DFT results

formula, space group, lab value, method, remark, semilocal EA [eV], semilocal IP [eV]
wurtz-kesterite Cu2ZnSnS4 (010) surface, -, "Cu2ZnSnS4 (I-4): ionisation energy 5.28 eV (single crystal, XPS)", r²SCAN+rVV10, -, 4.65, 5.17
Mg2CdSe3 (010) surface, "Cc, monoclinic", -, r2SCAN, -, 4.03, 6.48
Be2TeSe (110) surface, "I-42d, tetragonal", -, r²SCAN+rVV10, -, 3.19, 5.74
chalcopyrite LiGaTe2 (110) surface, "I-42d, tetragonal", -, r²SCAN+rVV10, about 0.3 eV less on a face of like energy, 3.63, 5.66